{"formula": "GeSi2", "sg": "I41/amd", "case": "(110) surface, 6.9 Å film, hydrogen-capped", "xc": "hybrid DFT (HSE06)", "calculated lowest direct band-gap energy E_dir [eV]": 2.350}
{"formula": "Ge₃Pd₂Sc₂", "sg": "P2₁/m", "case": "neutral Ge-on-Pd antisite, 28-atom cell", "xc": "DFT (PBEsol)", "mean density of states in a window of roughly ±0.4 eV centred on E_F [states/eV per atom]": 0.432}
{"formula": "Cl₅Cs₂Tl", "sg": "I4mm", "xc": "DFT (r2SCAN)", "unit-cell edge length a [Å]": 7.781, "lattice constant c [Å]": 9.827}
{"formula": "Cd₃MgS₂Se₂", "sg": "R3m", "xc": "DFT (PBEsol)", "formation energy from the elements [eV/atom]": -0.8}